Simulation summary

1. (1 0 0) Pd$_{5}$Au$_{4}$Ag$_{2}$ surface in P$\bar{1}$, thickness t = 4.8 Å: DFT-HSE06 (remark: doubtful) density of states within about 0.2 eV of the Fermi level 0.441 states/eV per atom
2. (1 1 0) CaPtP surface in Pmc2$_{1}$, thickness t = 7.7 Å: DFT-r2SCAN electron affinity 3.27 eV
3. (1 0 0) Sc$_{2}$In$_{3}$ surface in P4/m, thickness t = 10.6 Å: r2SCAN+D3(BJ) work function 3.84 eV
4. (0 0 1) PtAu$_{5}$Cu$_{6}$ surface in Immm, thickness t = 5.9 Å: PET-OMat-S (machine-learned potential) surface energy 1.19 J/m²